DFT results

crystal, space group, case, method, remark, result
low quartz (silicon(IV) oxide), -, "nearest-neighbor Cu_i–Ga_Si pair, charge -1, spin 1/2, about C1 symmetry, nucleus: O with 2 Si at 1.60 to 1.64 Å, 3.24 Å from the atom with the most spin", DFT-HSE06, this charge is never the stable one, p-projected spin magnetization within the atom's PAW sphere 0.021 electrons
aluminium nitride (AlN), -, "nearest-neighbor H_i–Ti_Al pair, charge -2, spin 1, about Cs symmetry, nucleus: N with 3 Al at 1.81 to 1.84 Å and 1 Ti at 2.19 Å, 2.19 Å from the atom with the most spin", DFT-HSE06, -, p-projected spin magnetization within the atom's PAW sphere 0.003 electrons
wurtzite GaN, P63mc, "B on Ga's site next to Cd on Ga's site, charge 0, spin 1/2, about C1 symmetry, nucleus: N with 1 B at 1.65 Å and 3 Ga at 2.00 to 2.01 Å, 2.51 Å from the atom with the most spin", DFT-HSE06, -, p-projected spin magnetization within the atom's PAW sphere 0.062 electrons
m-zirconium(IV) oxide, -, "nearest-neighbor Ti_Zr–N_O pair, charge +2, spin 1/2, on the O site with 3 Zr at a mean 2.09 Å, about C1 symmetry, nucleus: O with 1 Ti at 1.94 Å and 2 Zr at 2.14 to 2.23 Å, 2.47 Å from the atom with the most spin", DFT-HSE06, -, p-projected spin magnetization within the atom's PAW sphere 0.045 electrons
monoclinic hafnium(IV) oxide, P2_1/c, "nearest-neighbor Cu_i–Y_Hf pair, charge +1, spin 1/2, about C1 symmetry, nucleus: O with 1 Cu at 1.91 Å and 3 Hf at 2.13 to 2.19 Å, 1.91 Å from the atom with the most spin", DFT-HSE06, -, p-projected spin magnetization within the atom's PAW sphere 0.078 electrons
anatase titanium(IV) oxide, -, "Y_Ti defect, charge 0, spin 1/2, about C2v symmetry, nucleus: Ti with 6 O at 1.82 to 2.14 Å, 2.14 Å from the atom with the most spin, mean of 2 alike", DFT-HSE06, "a lower, rearranged state exists", p-projected spin magnetization within the atom's PAW sphere -0.003 electrons; d-orbital spin population in the atom's PAW sphere -0.018 electrons
beta-trisilicon tetranitride, P6_3/m, "nearest-neighbor Mg_Si–Al_Si pair, charge 0, spin 1/2, about C1 symmetry, nucleus: N with 2 Si at 1.73 Å and 1 Mg at 2.05 Å, with the most spin", DFT-HSE06, -, p-projected spin magnetization within the atom's PAW sphere 0.461 electrons
hafnium zirconate (HfZrO4), Pc, "nearest-neighbor W_Hf–La_Zr pair, polar orthorhombic phase, Hf and Zr in alternate (001) planes, charge -1, spin 1, about C1 symmetry, nucleus: O with 1 W at 2.06 Å, 1 Hf at 2.15 Å and 1 Zr at 2.17 Å, 2.06 Å from the atom with the most spin", DFT-HSE06, -, p-projected spin magnetization within the atom's PAW sphere 0.015 electrons
θ-Al2O3, C2/m, "Mg on Al's site next to interstitial H, charge -1, spin 1/2, on the Al site with 6 O at a mean 1.93 Å, about C1 symmetry, nucleus: O with 1 H at 1.43 Å, 2 Al at 1.75 to 1.87 Å and 1 Mg at 2.06 Å, 1.43 Å from the atom with the most spin", DFT-HSE06, this charge is never the stable one, p-projected spin magnetization within the atom's PAW sphere 0.169 electrons
alpha-quartz germanium(IV) oxide, -, "nearest-neighbor Si_Ge–Al_Ge pair, charge +1, spin 1, about C1 symmetry, nucleus: O with 1 Si at 1.60 Å and 1 Ge at 1.76 Å, 5.33 Å from the atom with the most spin", DFT-HSE06, -, p-projected spin magnetization within the atom's PAW sphere 0.066 electrons
rutile tin(IV) oxide, -, "C_O defect, charge +3, spin 1/2, about C1 symmetry, nucleus: O with 1 C at 1.38 Å and 2 Sn at 2.25 to 2.29 Å, 1.38 Å from the atom with the most spin", DFT-HSE06, "this charge is never the stable one; a lower, rearranged state exists", p-projected spin magnetization within the atom's PAW sphere 0.027 electrons